According to PBEsol-1/2 on N 2p and O 2p, Ba4Sr4Y4Al3SiO17N2F [Cm] (shells: N 2p O 2p) has an amount by which the smallest direct gap exceeds the fundamental gap in PBEsol-1/2 on N 2p and O 2p of 0.04 eV.